| Crystal | Symmetry | System | Functional | Remark | Result |
|---|---|---|---|---|---|
| brownmillerite In2Sr2O5 | - | put: donor, on: anion, density: saturated, kelvin: 300, level: hse06 | py-sc-fermi, on HSE06's dopant levels and band edges | for the dopant alone | common logarithm of the number of conduction electrons per cubic centimetre at 300 K 9.9; Fermi level position below the conduction band minimum at 300 K 0.52 eV |
| inverse spinel SnZn2O4 | Imma | - | py-sc-fermi, on r²SCAN's energies with HSE06's band edges | - | common logarithm of the number of conduction electrons per cubic centimetre at 300 K 19.1; Fermi level position below the conduction band minimum at 300 K -0.08 eV; log10 of the dissolved donor concentration in cm⁻³ 20.2 |
| InLiK2As2 | Cmce | - | py-sc-fermi, on r²SCAN+rVV10's energies with HSE06's band edges | perhaps far too low | common logarithm of the number of conduction electrons per cubic centimetre at 300 K 0.60 |
| MgGeAs2 | I-42d | - | py-sc-fermi, on r²SCAN's energies with HSE06's band edges | or less | common logarithm of the number of conduction electrons per cubic centimetre at 300 K 5.2 |
| orthorhombic Sr2Ge | - | - | py-sc-fermi, on r²SCAN's energies with HSE06's band edges | - | common logarithm of the number of conduction electrons per cubic centimetre at 300 K 19.8; Fermi level position below the conduction band minimum at 300 K -0.15 eV; log10 of the dissolved donor concentration in cm⁻³ 19.8 |
| chalcopyrite BeGeAs2 | - | put: donor, on: anion, density: saturated, kelvin: 300, level: r2scan | py-sc-fermi, on r²SCAN's energies and band edges | perhaps far too low | common logarithm of the number of conduction electrons per cubic centimetre at 300 K 5.3 |
| CaGeO3 | Cmcm | put: Y, on: Ca, density: saturated, kelvin: 300, level: hse06-edges | py-sc-fermi, on r²SCAN's energies with HSE06's band edges | or less | common logarithm of the number of conduction electrons per cubic centimetre at 300 K 11.5 |
| Sr5Bi2O2 | P4/mmm | - | py-sc-fermi, on r²SCAN's energies with HSE06's band edges | for the dopant alone | common logarithm of the number of conduction electrons per cubic centimetre at 300 K 19.9; Fermi level position below the conduction band minimum at 300 K -0.20 eV |